DFT results

Task: estimate the DFT (PBEsol) result for cubic MgPdAs (F-43m, #216).
Answer: density 6.26 g/cm³, energy above competing phases 54 meV/atom and states at Fermi level 0.44 per eV per atom

Q: What does r²SCAN+rVV10 give for RbHfNOF6 (P3m1)?
A: The density is 4.46 g/cm³, the energy above competing phases is 42 meV/atom and the cohesive energy is 4.89 eV/atom.

Q: What does r²SCAN+rVV10 give for rhombohedral BaCeAs2 (R-3m, #166)?
A: The density is 5.78 g/cm³, the energy above competing phases is 26 meV/atom and the cohesive energy is 4.66 eV/atom.

Task: estimate the r²SCAN+U+rVV10 result for Mg3Si2O5Cl4 (P31m).
Answer: density 2.79 g/cm³

Task: estimate the r2SCAN meta-GGA result for hexagonal ZnAl (P63/mmc, #194).
Answer: density 5.04 g/cm³, energy above competing phases 28 meV/atom, cohesive energy 2.50 eV/atom and states at Fermi level 0.33 per eV per atom

Q: What does rev-vdW-DF2 give for triclinic ZrMo6O20 (P-1, #2)?
A: The density is 4.11 g/cm³ and the energy above competing phases is 30 meV/atom.

Q: What does optB86b-vdW give for tetragonal TiSiTe (P4/nmm, #129)?
A: The density is 5.75 g/cm³, the energy above competing phases is 1 meV/atom and the states at Fermi level is 0.27 per eV per atom.

Q: What does r²SCAN+rVV10 give for trigonal ZnBe3Se4 (P3m1, #156)?
A: The density is 4.61 g/cm³, the energy above competing phases is 38 meV/atom and the cohesive energy is 3.89 eV/atom.

Q: What does r2SCAN meta-GGA give for cubic BaRu2H6 (Fd-3m, #227)?
A: The density is 6.65 g/cm³ and the cohesive energy is 3.50 eV/atom.

Q: What does r²SCAN+U give for monoclinic Cu2MoO4 (P2/c, #13)?
A: The density is 5.48 g/cm³ and the energy above competing phases is 48 meV/atom.

Task: estimate the r²SCAN+rVV10 result for tetragonal Th2BiTe (P4/mmm, #123).
Answer: density 11.32 g/cm³, cohesive energy 5.38 eV/atom and states at Fermi level 0.63 per eV per atom

Q: What does r2SCAN meta-GGA give for cubic TiB12 (Fm-3m, #225)?
A: The density is 2.98 g/cm³, the cohesive energy is 6.17 eV/atom and the states at Fermi level is 0.132 per eV per atom.

Task: estimate the r2SCAN meta-GGA result for monoclinic RhGe2 (C2/m, #12).
Answer: density 8.46 g/cm³, energy above competing phases 67 meV/atom, cohesive energy 4.69 eV/atom and states at Fermi level 0.28 per eV per atom

Task: estimate the rev-vdW-DF2 result for monoclinic CdZnIn4Sn2As8 (C2, #5).
Answer: density 5.44 g/cm³ and energy above competing phases 4 meV/atom

Task: estimate the r2SCAN meta-GGA result for YReB2 (Pnma).
Answer: density 9.75 g/cm³, energy above competing phases -7 meV/atom, cohesive energy 6.59 eV/atom and states at Fermi level 0.12 per eV per atom

Task: estimate the DFT (PBEsol) result for La2ZnGeC6 (P-6m2).
Answer: density 5.60 g/cm³, energy above competing phases -29 meV/atom and states at Fermi level 0.20 per eV per atom

Task: estimate the r2SCAN meta-GGA result for orthorhombic Li3Ho4F15 (Pmma, #51).
Answer: density 5.61 g/cm³ and energy above competing phases 70 meV/atom

Task: estimate the r2SCAN meta-GGA result for trigonal Cu3Al2 (P-3m1, #164).
Answer: density 5.82 g/cm³, energy above competing phases 79 meV/atom, cohesive energy 3.93 eV/atom and states at Fermi level 0.25 per eV per atom
Measurements on Cu3Al2 (δ) find a density of 6.25 g/cm³.

Q: What does r2SCAN meta-GGA give for tetragonal TmGaSi (I41md, #109)?
A: The density is 7.81 g/cm³, the energy above competing phases is 6 meV/atom and the states at Fermi level is 0.14 per eV per atom.

Task: estimate the r2SCAN meta-GGA result for tetragonal ordered Cd0.5Zn0.5Se (P-4m2, #115).
Answer: density 5.44 g/cm³, energy above competing phases 15 meV/atom and cohesive energy 2.69 eV/atom

Q: What does r2SCAN meta-GGA give for orthorhombic TbGeH2 (Cmcm, #63)?
A: The density is 7.68 g/cm³ and the states at Fermi level is 0.197 per eV per atom.

Task: estimate the r2SCAN meta-GGA result for trigonal TlAgPa2N4 (P-3m1, #164).
Answer: density 9.69 g/cm³, energy above competing phases 209 meV/atom and cohesive energy 5.69 eV/atom

Q: What does DFT (PBEsol) give for tetragonal DyCuAl3 (I4mm, #107)?
A: The density is 5.75 g/cm³ and the states at Fermi level is 0.25 per eV per atom.

Task: estimate the r²SCAN+D4 result for hexagonal MoPo2 (P63/mmc, #194).
Answer: density 10.10 g/cm³ and energy above competing phases 68 meV/atom